At the HSE06 ΔSCF on r2SCAN+rVV10 geometries level, a Co atom (in C11H10Co2O5; bonded to 5 C and Co, and to Al of the surface) of the adsorbed product of the step CCTBA → CO* + C11H10Co2O5* (CCTBA dissociates at its Co-C bond) on bare α-Al2O3(0001) (coverage 0.73 per nm²) (remark: its lab check passed, but had no case like this; its calibration, in a metal, may not carry over; the product may have lower forms; less sure for a transition metal in a compound) shows a core-level Co 2p3/2 binding energy (from the vacuum level of the adsorbate-free surface, calibrated to one measured line) of 785.61 eV.